Simulation summary

LaAgS (space group P4/nmm) was studied in HSE06, where its mean density of states in a window of roughly ±0.2 eV centred on EF equals 0.136 states/eV per atom.

Within r2SCAN, Y2FeC (space group Immm) (+1% biaxial strain in the (001) plane) is found to have a total magnetic moment per atom of 0.39 μ_B/atom.

Pd2PtCd2O8 (space group C2/m) was studied in WC, where its calculated electronic band gap equals 1.03 eV.

Within RPA@r2SCAN, SrPb2N2 (space group P-3m1) is found to have a heat of formation of -0.20 eV per atom.

Nb3Mo2Co (space group Cmmm) was studied in r2SCAN, where its mean density of states in a window of roughly ±0.4 eV centred on EF equals 0.696 states/eV per atom, its degree of spin polarisation around EF equals 17.83 % and its highest spin magnetic moment among all atomic sites equals 1.548 μ_B.

Within PBEsol, TaNbFe4 (space group P-3m1) (remark: doubtful) is found to have a total magnetic moment per atom of 0.14 μ_B/atom.

NpSbTe (space group P4/nmm) was studied in HSE06, where its mean density of states in a window of roughly ±0.2 eV centred on EF equals 0.153 states/eV per atom, its degree of spin polarisation around EF equals -16.57 % and its highest spin magnetic moment among all atomic sites equals 3.776 μ_B.

RuCoCuAl (space group P4mm) was studied in r2SCAN, where its cell volume per atom equals 12.3 Å³/atom.